Calculated properties

When an In atom (with a share of the trapped electrons; neighbours O at 2.06, 2.15 and 2.15 Å; nearest metal In at 2.74 Å; 4.9 Å from the defect) at interstitial H (charge -1; as a hydroxyl; nearest metals Zn at 2.5 Å, In at 2.5 Å, In at 2.7 Å, In at 2.8 Å and In at 3.0 Å) in amorphous 4:1:1 indium-gallium-zinc oxide is calculated with r2SCAN ΔSCF (remark: not checked against measurements; a learned potential made the glass; metals trap two of the electrons, and in HSE06 such forms are almost never as stable as charge +1; includes a lasting rearrangement of the glass; without the cell's charged background, about 0.2 eV higher per unit of positive charge), the core-level In 3d binding-energy shift (relative to its element's mean in the defect-free film) is -0.02 eV.
We ran optB88-vdW//rev-vdW-DF2 on the reaction Ni(dmap)* → Ni* + dmap* on Ni/Si-terminated NiSi(111) precovered with 10.4 O per nm² (1.16 nm² cell, dmap: 1-dimethylamino-2-propoxide) (remark: the same calculation in rev-vdW-DF2 missed its lab check on clean surfaces' barriers; the surface itself rearranges; the layer rearranges into a lower form than its reference; an adsorbed atom has sunk below the surface; the layer has a lower arrangement that the search missed; the search may have missed a lower arrangement of the layer; may include a further rebuilding of the surface; only an estimate, as no saddle converged) and found that its reverse activation barrier from the separately adsorbed products is 1.17 eV.
When the point defect Sb_Al in rhombohedral perovskite lanthanum aluminum oxide (charge-state-specific ground-state geometry) is calculated with DD-r2SCAN (remark: rough, as the host's stress is far from linear; not checked against measurements), the relaxation volume (charge +2, Fermi level at the valence band top) is 11.3 Å³, the relaxation volume (charge +2, Fermi level at the conduction band bottom) is 8.6 Å³, the slope of the formation energy with tensile biaxial strain in the (001) plane (charge +2, Fermi level at the valence band top) is -244 meV/% and the slope of the formation energy with tensile strain under uniaxial stress along [100] (charge +2, Fermi level at the valence band top) is -57 meV/%.
We ran RPBE on Si diffusion along the Σ19 (331)[1-10] symmetric tilt grain boundary in fcc Al (remark: the same calculation in r2SCAN missed its lab check) and found that its activation energy including any defect formation (along [1-10]) is 0.31 eV, its activation energy including any defect formation (along [11-6]) is 0.97 eV, its activation energy in the easiest direction minus the bulk's is -0.80 eV and its activation energy in the easiest direction minus the bulk's, plus the segregation energy is -1.05 eV.
We ran r2SCAN on HSE06 geometries on the point defect Hg_Mg in magnesium monoxide (charge +1, spin 1/2, about D4h symmetry, nucleus: Mg with 6 O at 2.05 to 2.10 Å, 4.26 Å from the atom with the most spin, mean of 4 alike) and found that its quadrupole coupling eQVzz/h of ²⁵Mg is 0.67 MHz and its net spin on the atom (in its Voronoi cell) is 0.007 electrons.
We ran HSE on the point defect Ag_Hf in monoclinic hafnium dioxide (P21/c) (charge +2, spin 1/2, about C1 symmetry, nucleus: O with 3 Hf at 2.15 to 2.21 Å, with the most spin) and found that its principal ¹⁷O hyperfine value (smallest in size) is 70.4 MHz, its principal ¹⁷O hyperfine value (middle in size) is 71.1 MHz, its principal ¹⁷O hyperfine value (largest in size) is -288 MHz and its core-polarization part of the isotropic ¹⁷O hyperfine coupling is 102 MHz.
When an F atom (bonded to Ge of the surface; accepting an H bond from O) of reacted XeF2 (split into Xe (with no bond to the surface), F (on Ge) and F (on Si)) on Si0.5Ge0.5(100) slab with one Si-bound OH and one Ge-bound H per dimer, alternating between the two sides of the row (coverage = 0.82/nm2) is calculated with r2SCAN on r2SCAN+rVV10 geometries (remark: one random arrangement of the alloy; other products may be lower), the Bader charge of F (ground state) is -0.77 e, the Bader charge of F (with the core hole, counting its charge) is -0.04 e and the adsorbate's gain of Bader electrons with the core hole (which overstates the charge transfer) is 0.25.
When the oxidation of the Ge–Si bond in the SiGe cluster model GeHF2-SiH3 by H2O2 in aqueous solution (extra explicit H2O: 3, etchant: 1 mol/L, reaction type: multistep oxidation) is calculated with PBE0-D3(BJ)/SMD//B3LYP-D4 (remark: this method missed its lab check; ωB97M-V's barriers for Ge and SiGe are far above those from measured etch rates), the Gibbs energy barrier at 25 °C (largest rise from the reactants or any minimum reached first) is 71.1 kJ/mol and the log10 of the Eyring rate per bond in s⁻¹ (25 °C, 1 mol/L of etchant) is 0.3.
We ran GGA-PBEsol on manganese segregated at the Rh(111)∥N-terminated wz-AlN(000-1) coincidence interface (0.75 nm² of interface per solute atom, surface cell ratio 4:3, relative rotation 30°, residual AlN strain -0.1% / -0.1%) (remark: the same calculation in r2SCAN missed its lab check; an idealized interface, with no sites tried inside the AlN) and found that its Rice-Wang change in the work of separation per solute atom (negative if embrittling) (solute on the Rh fracture surface) is 0.38 eV.
We ran r²SCAN on interstitial H at the interface between SiO2 and Si0.75Ge0.25(110) strained to the Si lattice (9.5 Å into the Si0.75Ge0.25 from interface 2, 2 Si neighbours at charge +1, 1 Si at charge -1) (remark: one site in one model; the same calculation in HSE06 missed its lab check) and found that its effective correlation energy U (charge 0) is -0.35 eV.
We ran rev-vdW-DF2 on iridium (100) substrate carrying an adsorbed layer of atomic oxygen (in-plane cell area 1.19 nm²) and found that its work function (14.3 per nm²) is 7.54 eV, its mean Bader charge per adsorbate (14.3 per nm²) is -0.62 e, its work function (15.9 per nm²) is 7.54 eV and its mean Bader charge per adsorbate (15.9 per nm²) is -0.59 e.
When the point defect Ir_i in sapphire (aluminium oxide) (charge -2, spin 1/2, about C1 symmetry, nucleus: O with 4 Al at 1.81 to 2.14 Å, 4.48 Å from the atom with the most spin) is calculated with HSE (remark: a lower, rearranged state exists), the principal ¹⁷O hyperfine value (smallest in size) is -8.17 MHz, the principal ¹⁷O hyperfine value (middle in size) is -8.25 MHz, the principal ¹⁷O hyperfine value (largest in size) is -14.7 MHz and the core-polarization part of the isotropic ¹⁷O hyperfine coupling is 1.50 MHz.
When an O atom (bonded to 2 In and 1 Ga; to 2 In, 1 Ga and 1 Zn without the defect; 2.84 Å from the defect) at an O vacancy (charge +2; the missing O was bonded to 2 In and 2 Zn; nearest metals In at 2.4 Å, In at 2.4 Å, Zn at 2.6 Å, Zn at 3.4 Å and Zn at 3.5 Å) in amorphous 2:1:3 indium-gallium-zinc oxide is calculated with r²SCAN (remark: not checked against measurements; a learned potential made the glass; without the cell's charged background, about 0.2 eV higher per unit of positive charge; with the core hole its sign may differ), the initial-state O 1s binding-energy shift (relative to its element's mean in the defect-free film) is -0.29 eV and the initial-state O 1s binding-energy shift (relative to the same atom without the defect) is -0.28 eV.
When a Si atom (bonded to 3 O at 1.61 to 1.65 Å and 1 Si at 2.53 Å; 1.3 Å from the defect's centre; 5.6 Å into the amorphous SiO2 from the other interface) at an O vacancy (charge 0; 5.6 Å into the amorphous SiO2 from the interface) in a stack of SiO2-covered Si(001) (model #3) is calculated with r2SCAN ΔSCF on HSE06 geometries (remark: atoms' shifts narrowly missed their lab check; one small model of the interface; the frozen core made Si's shifts 12% too large in test molecules), the core-level Si 2p binding-energy shift (relative to the same atom without the defect) is -0.68 eV.
When 4H-SiC (P63mc) with Mg on 6.25% of the Si sites (3.0×10²¹ cm⁻³) (periodic array of neutral dopants, site beside 4 C (quasi-cubic), at the undoped r2SCAN lattice, site symmetry 3m, no spin-orbit coupling) is calculated with r²SCAN (remark: not checked against measurements; another form is close in energy, and other methods may prefer it), the shift on doping of the lowest level into which the conduction band edge splits (minority spin) is -0.006 eV, the spectral weight of the lowest level into which the conduction band edge splits (minority spin) is 60 %, the shift on doping of the second-lowest level into which the conduction band edge splits (minority spin) is 0.349 eV and the spectral weight of the second-lowest level into which the conduction band edge splits (minority spin) is 30 %.
We ran LAK on r2SCAN geometries on a Zn atom (bonded to 4 O; 3.49 Å from the defect) at an O vacancy holding one H (charge +1; as H on metal; the missing O was bonded to 2 Ga and 2 Zn; nearest metals Ga at 1.8 Å, Ga at 1.9 Å, Zn at 2.5 Å, Zn at 2.7 Å and Zn at 3.3 Å) in amorphous 1:1:4 indium-gallium-zinc oxide (remark: such values missed their lab check; a learned potential made the glass; includes a lasting rearrangement of the glass) and found that its quadrupole coupling C_Q of ⁶⁷Zn is 14.4 MHz.
We ran r2SCAN + transition-state theory with a kT/h prefactor on an unsaturated bond on a Ga atom bonded to three As atoms, close to the interface of HfO2 on GaAs(110) (1.0 Å into the GaAs from interface 2, the lower (110) face of GaAs against HfO2, total charge 0, reaction: Ga• + HCl → Ga-Cl + H) (remark: one path at one site in one model; the released atom ends up bonded, not free; not checked against measurements) and found that its log10 of the zero-point-corrected reverse rate per second (at 125 °C) is -2.0 and its log10 of the zero-point-corrected reverse rate per second (at 400 °C) is 4.3.
We ran B3LYP-D4/C-PCM with 12 explicit outer waters on aqueous [Cd(SO4)2(H2O)4]²⁻ (octahedral, singlet, ligand bound by 2 sulfuryl O; ligand, in any protonation state: sulfate) and found that its mean bond length from Cd to the ligand's sulfuryl O is 2.300 Å, its mean bond length from Cd to water is 2.367 Å, its number of hydrogen bonds donated to the outer waters is 4 and its number of hydrogen bonds accepted from the outer waters is 9.
We ran harmonic transition-state theory on rev-vdW-DF2 on the reaction HCOOH* → HCO* + OH* on Rh(211) precovered with 1.7 hfac per nm² (1.78 nm² cell, hfac: hexafluoroacetylacetonate) (remark: this method missed its lab check on clean surfaces' barriers; the layer has a lower arrangement that the search missed; the search may have missed a lower arrangement of the layer; any barrier to entering the layer is left out) and found that its log10 of the reaction probability per collision from the gas (300 °C, if the layer doesn't block it) is -1.2.
When gaseous BBr3(PMe3) (name: tribromo(trimethylphosphine)boron) is calculated with binary-encounter-Bethe (BEB) theory on G0W0 levels//ωB97X-D3(BJ) (remark: this method missed its lab check), the peak total electron-impact ionization cross section is 28.7 Å².
When the point defect Pd_i in wurtzite beryllium monoxide (P63mc) is calculated with HSE (remark: a further charge may be stable; a lower state may be missing; this method missed its lab check), the highest stable charge is 4 e and the lowest stable charge is -4 e.
When manganese substituted on a Si site at the CSL interface between C54-type TiSi2(001) and Ta-terminated WC-type TaN(0001) (substituting on the most open Si site, one solute atom per 1.38 nm², matched at 7:19 surface cells, rotated by 4.2°, TaN strained by -1.2% and -1.8%, with a the shortest axis and c the longest) is calculated with r²SCAN (remark: not checked against measurements; an idealized interface, with no sites tried inside the TaN; may depend strongly on the coverage; the host has moments that may be an artifact), the segregation energy from a substitutional site in bulk TiSi2 (negative if bound) is -0.70 eV.
When Nb segregant at the N-terminated Mo(110)/WC-type TaN(0001) coincidence interface (1.05 nm² of interface per solute atom, surface cell ratio 15:14, relative rotation 0.4°, residual TaN strain 1.4% / -0.7%) is calculated with RPBE (remark: the same calculation in r2SCAN missed its lab check; an idealized interface, with no sites tried inside the TaN; the fracture surfaces are metastable), the Rice-Wang change in the work of separation per solute atom (negative if embrittling) (solute on the Mo fracture surface) is 0.42 eV.
We ran r²SCAN on the 13 O atoms (those within 4 Å of the defect) at an O vacancy (charge 0; the missing O was bonded to 3 Ga; nearest metals Ga at 1.5 Å, Ga at 2.0 Å, Ga at 2.1 Å, In at 3.5 Å and Ga at 3.7 Å) in amorphous In-Ga oxide (In:Ga = 1:5) (remark: not checked against measurements; a learned potential made the glass) and found that its mean initial-state O 1s binding-energy shift (relative to the same atoms without the defect) is 0.02 eV.